Computed values

* monoclinic ZrO2 (P21/c), Hf on Zr's site next to Ti on Zr's site, charge -1, spin 1/2, about C1 symmetry, nucleus: Ti with 7 O at 2.03 to 2.34 Å, part of the defect and with the most spin: hybrid DFT (HSE06) (remark: transition-metal guests' couplings missed their lab check; the orbital term is left out, and may be large) axial component of the ⁴⁷Ti hyperfine tensor, (A∥ − a<sub>iso</sub>)/2 16.5 MHz